Computed values

rev-vdW-DF2 predicts that tetragonal Ni5AlSe2 (space group I4/mmm, no. 139) ((001) biaxial strain, ε = +1.5%) has a D(E) averaged from about 0.2 eV below to about 0.2 eV above E_F of 0.599 states/eV per atom, a total energy per atom referenced to zero strain of 2.775 meV atom⁻¹ and a half-trace of the in-plane stress tensor (compression negative) of 1.956 GPa. HSE06+D3 predicts that triclinic C14H14Cl2HgN2O (space group P-1, no. 2) (under an applied pressure of 3 GPa) (remark: doubtful) has an electron effective mass m* of 2.44 mₑ. optB88-vdW predicts that Ag3AuZn2O8 (space group P-1) has an electron effective mass m* of 1.13 mₑ. PBEsol predicts that tetragonal Zn4NiCuGa2 (space group P4/mmm, no. 123) (remark: without LO-TO splitting) has a top zone-centre optical mode of 239 cm-1. LDA gives monoclinic indium germanate a directional harmonic mean hole mass ⟨1/m_h*⟩⁻¹ of 1.178 mₑ. AK13 gives scheelite strontium tungstate (-3% uniaxial strain parallel to [110]) (remark: doubtful) a directional harmonic mean hole mass ⟨1/m_h*⟩⁻¹ of 3.014 mₑ. HSE06 gives tetragonal Hf4Fe3Rh (space group P4/mmm, no. 123) (remark: doubtful) a heat of formation of -0.29 eV per atom. HSE06 predicts that cubic TiAg (space group Fd-3m, no. 227) (remark: doubtful: it includes the strain energy of another functional's geometry) has an energy relative to the ordered R-3m structure of -66.88 meV atom⁻¹. LDA+SOC predicts that orthorhombic V2Pd3Au3 (space group Fmmm, no. 69) has a total magnetic moment per atom of 0.64 μB per atom. r²SCAN gives TiAg6Al5 (space group Cmmm) a largest Al–ligand distance in the first coordination shell of 2.938 Å. PBEsol predicts that orthorhombic Sr3NbN3 (space group Cmcm, no. 63) has a volume of 19.6 Å3/atom. PBEsol predicts that trigonal PbCdS2 (space group P3m1, no. 156) has a theoretical bandgap energy of 1.05 eV. PBEsol gives gamma-manganese sulfide (space group P63mc, no. 186) (under an applied pressure of 1.5 GPa) (remark: not the ground state) a D(E) averaged from about 0.2 eV below to about 0.2 eV above E_F of 0.569 states/eV per atom, an average Fermi velocity of 2.012 10⁵ m/s, a spin polarization around the Fermi energy of -43.94 %, a maximum local spin moment of 4.218 Bohr magnetons, a magnetocrystalline anisotropy K per atom (K > 0 for an easy axis) of -0.011 meV atom⁻¹ and a uniaxial magnetocrystalline anisotropy constant K_u (positive for easy axis) of -0.085 MJ/m³. As measured, MnS (wurtzite, P63mc) at ambient pressure has an ordered moment of 5 μB (for Mn). r²SCAN predicts that CuSi (space group P63/mmc) has an average Fermi velocity of 8.211 10⁵ m/s and a ΔE (vs. Immm phase) of 372.3 meV atom⁻¹. MACE-MPA-0 (machine-learned potential) gives Zn2EuSb2 (space group P-3m1) a volume of 26.8 Å3/atom. PBEsol predicts that monoclinic Na2PbBr4 (space group C2/m, no. 12) has a volume of 31.0 Å3/atom. r²SCAN predicts that cubic KYbBr3 (space group Pm-3m, no. 221) ((111) biaxial strain, ε = +0.75%) has an electron effective mass m* of 0.38 mₑ. OFR2 predicts that cubic ScB3N4 (space group P-43m, no. 215) (ordered P-43m structure) has a theoretical bandgap energy of 2.98 eV. r²SCAN gives monoclinic YCuSn2S4 (space group P2/m, no. 10) a theoretical minimum direct energy gap of 0.978 eV. r²SCAN gives tetragonal Ta5Ga3 (space group I4/mcm, no. 140) ((110) plane strained biaxially by +1.6%, remaining dimensions unchanged) an average nearest-neighbour interatomic distance of 2.689 Å, a smallest first-neighbour distance of gallium of 2.589 Å and a largest Ga–ligand distance in the first coordination shell of 2.992 Å. PBEsol gives tetragonal Pd9NiSn2 (space group P4/mmm, no. 123) a volume of 15.0 Å3/atom. HSEsol predicts that tetragonal PbGeP2 (space group I-42d, no. 122) has a theoretical bandgap energy of 0.20 eV. HSE06 predicts that CdWF6 (space group R-3) has a theoretical minimum direct energy gap of 0.873 eV. LDA gives monoclinic C2H8N6NiS2 (space group P21/c, no. 14) (under an applied pressure of 4 GPa) (remark: doubtful) an electron effective mass m* of 2.30 mₑ.